Simulation summary

| Formula | Symmetry | Case | Theory | Remark | Result |
|---|---|---|---|---|---|
| omega-Ta | P6/mmm, No. 191 | - | PET-OMat-S (machine-learned potential) | without LO-TO splitting | highest-frequency Γ mode without LO–TO splitting 145 1/cm |
| Ba1 Cd2 O2 S2 Sr1 | P3m1, No. 156 | - | LC-ωPBE | - | computed VBM–CBM gap 8.02 eV |
| F1 H2 Mg1 Rb1 | P4/mmm, No. 123 | +2.25% uniaxial strain along [110], other dimensions held | SOGGA11 | - | static dielectric constant ε0 19.9 |
| B2 Ga1 O6 Sr1 | R-3, No. 148 | -1% biaxial strain in the (0001) plane | r2SCAN meta-GGA | - | volume 11.3 Å³ per atom |
| Au4 La1 Sc2 Si4 Y1 | C2/m, No. 12 | - | r²SCAN+SOC | doubtful: it includes the strain energy of another functional's geometry | enthalpy of formation -0.88 eV/atom |
| F2 Hf1 O6 P2 | P-3m1, No. 164 | - | rVV10 | - | C33 18.11 GPa; C44 26.91 GPa; polycrystalline Poisson's ratio ν (Hill average) 0.192 |
| ZrIn2Zn | I4/mmm | - | PET-OMat-S (machine-learned potential) | without LO-TO splitting | highest-frequency Γ mode without LO–TO splitting 174 1/cm |
| Al1 Bi1 Ga1 Sb1 | Cc, No. 9 | - | PET-OMat-S (machine-learned potential) | - | volume 31.8 Å³ per atom |
| Ca1 Co2 Si2 | I4/mmm, No. 139 | +3% uniaxial strain along [110], other dimensions held | MACE-MPA-0 (machine-learned potential) | without LO-TO splitting | highest-frequency Γ mode without LO–TO splitting 322 1/cm |
| Ag3 Ba1 Ge1 | I4mm, No. 107 | - | HSE06 hybrid DFT | - | volume 24.4 Å³ per atom |
| GaVO4 | P2/c | - | HSE06 hybrid DFT | - | computed lowest direct bandgap 2.842 eV |
| Ag2 Au1 Mg3 Pd6 | C2/m, No. 12 | - | r2SCAN meta-GGA | - | mean interatomic distance between silver and its 12 nearest neighbouring atoms 2.825 angstrom; mean interatomic distance between gold and its 12 nearest neighbouring atoms 2.822 angstrom |
| Cd2 Mg3 Te6 Zn1 | P-4m2, No. 115 | - | GGA-PBEsol | - | enthalpy of formation -0.59 eV/atom |
| Cu1 In2 P1 Se2 | I-4m2, No. 119 | at 8 GPa | PET-OMAD-S (machine-learned potential) | - | min. optical phonon freq. at Γ (imag. as negative) 28.98 1/cm |
| Ga1 In5 P6 | P3m1, No. 156 | - | GFN1-xTB (tight binding) | - | volume 25.8 Å³ per atom |
| Ge1 Si3 Ta4 Zr4 | I4mm, No. 107 | - | GGA-PBEsol | - | enthalpy of formation -0.74 eV/atom |